Simulation summary

| formula | case | theory | remark | result |
|---|---|---|---|---|
| 2H-MoS2 (P63/mmc) with I on 2.08% of the S sites (7.7×10²⁰ cm⁻³) | bulk layered crystal, periodic array of neutral dopants, at the undoped r2SCAN+rVV10 lattice, no spin-orbit coupling | r²SCAN on r²SCAN+rVV10 geometries | not checked against measurements; its carriers are neither clearly free nor bound | magnetic moment per dopant 0.59 μB; magnetic moment on I 0.03 μB; magnetic moment on I's neighbors 0.42 μB |
| Ce-doped Zn2SnO4 (P4122) with 3.12% of the Zn sites substituted (7.7×10²⁰ cm⁻³) | periodically repeated neutral dopants, site with 4 O neighbors, r2SCAN lattice constants of the pristine host, no SOC | LAK on r²SCAN geometries | not checked against measurements; the relaxation didn't fully converge | magnetic moment per dopant 1 μB; magnetic moment on Ce 0.99 μB; magnetic moment on Ce's neighbors -0.03 μB |
| InSb (F-43m) with C on 6.25% of the In sites (9.0×10²⁰ cm⁻³) | periodic array of neutral dopants, at the undoped r2SCAN+rVV10 lattice, no spin-orbit coupling | LAK on r²SCAN geometries | not checked against measurements; its carriers are neither clearly free nor bound | magnetic moment per dopant 0.33 μB; magnetic moment on C 0.03 μB; magnetic moment on C's neighbors 0.11 μB |
| ZnSe (F-43m) with Cu on 6.25% of the Zn sites (1.4×10²¹ cm⁻³) | periodic array of neutral dopants, at the undoped r2SCAN lattice, no spin-orbit coupling | LAK on r²SCAN geometries | not checked against measurements; its carriers are neither clearly free nor bound | magnetic moment per dopant 0.88 μB; magnetic moment on Cu 0.28 μB; magnetic moment on Cu's neighbors 0.25 μB |
| cadmium-doped 4H-SiC (P6_3mc) containing 1.3×10²¹ cm⁻³ of substitutional Cd_Si (2.78% of that sublattice) | dopants: neutral and periodic, site: hexagonal, neighbors: 4 C, lattice: undoped r2SCAN, site symmetry: 3m, SOC: off | TASK on r²SCAN geometries | not checked against measurements; another form is close in energy, and other methods may prefer it | magnetic moment per dopant 1.97 μB; magnetic moment on Cd 0.21 μB; magnetic moment on Cd's neighbors 0.74 μB |
| V-doped ZnO (P63mc, 2.78% of Zn sites substituted, 1.2×10²¹ cm⁻³) | neutral dopants arranged periodically, fixed undoped r2SCAN cell, without spin-orbit interaction | TASK on r²SCAN geometries | not checked against measurements | magnetic moment per dopant 2.09 μB; magnetic moment on V 1.99 μB; magnetic moment on V's neighbors -0.11 μB |
| bulk AlP (F-43m) in which 3.12% of the phosphorus sites are occupied by silicon (impurity density 7.6×10²⁰ cm⁻³) | periodic dopant array, charge state q = 0, cell fixed to the undoped r2SCAN lattice, local symmetry -43m, no SOC | DFT-r2SCAN | not checked against measurements; another form is close in energy, and other methods may prefer it; its carriers are neither clearly free nor bound | magnetic moment per dopant 0.93 μB; magnetic moment on Si 0.12 μB; magnetic moment on Si's neighbors 0.06 μB |
| 2H-WS2:F (P63/mmc, 6.25% S-site substitution, [F] = 2.3×10²¹ cm⁻³) | bulk, supercell with neutral dopants, fixed undoped r2SCAN+rVV10 lattice, Wyckoff site symmetry m, spin-orbit coupling omitted | LAK on r²SCAN+rVV10 geometries | not checked against measurements; another form is close in energy, and other methods may prefer it | magnetic moment per dopant 1 μB; magnetic moment on F 0.06 μB; magnetic moment on F's neighbors 0.83 μB |